DFT results

crystal & space group & system & theory & remark & result & measured \\
\hline
ordered Sc$_{0.25}$Ga$_{0.5}$Al$_{0.25}$N & Pm, No. 6 & +1% uniaxial deformation along [010] & SevenNet-l3i5 (machine-learned potential) & - & average volume per atom 12.2 Å³ per atom & - \\
ReSSe & P63mc & at 4 GPa & rev-vdW-DF2 & - & average volume per atom 17.3 Å³ per atom & - \\
Cd2AsI & R3m & on the lattice of Cd2AsBr & PBE+D3(BJ) & - & bulk elastic modulus 30 GPa & - \\
wurtzite AlP & - & - & DFT-PBE & - & calculated minimum direct band gap 2.352 eV & AlP (F-43m): smallest direct gap 3.6 eV (298 K, at zone centre) \\
MoN$_2$Ta & Imm2, No. 44 & +2.4% uniaxial deformation along [010] & PET-OMAD-S (machine-learned potential) & - & energy difference ΔE with respect to the unstrained lattice 10.22 meV/atom; axial stress under uniaxial loading (tensile positive) 13.68 GPa & - \\
InN$_4$Sc$_2$Y & Pmm2, No. 25 & +1% equibiaxial strain in (001) & DFT-r2SCAN & - & first-shell In bond distance (max.) 2.418 Å; ε$_⊥$ (normal to the (001) plane) -0.511 % & - \\
NbRu & P4/mmm, No. 123 & - & DFT-PBE & doubtful: the average over energy may be far from the value at the Fermi level itself, and can even change the other way & density of states N(E) averaged over approximately E$_F$ ± 0.2 eV 1.159 states/eV per atom & - \\
RuPt & P4/mmm & +1.6% biaxial strain in the (001) plane, other dimensions held & DFT-PBEsol & without LO-TO splitting & top zone-centre optical mode 194 cm⁻¹ & - \\